Simulation summary

Q: What does SCAN+rVV10 give for NaBrF2 (space group R-3m) (at 10 GPa)?
A: The cell volume per atom is 14 Å^3/atom.

Q: What does r2SCAN give for Nb5Se4 (space group I4/m) (under biaxial strain of +3% in the (110) plane, other dimensions fixed)?
A: The electronic density of states near the Fermi level (within about 0.2 eV) is 0.540 states/eV per atom, the elastic strain energy is 27.98 meV per atom and the average in-plane stress (σxx + σyy)/2 (tensile > 0) is 7.086 GPa.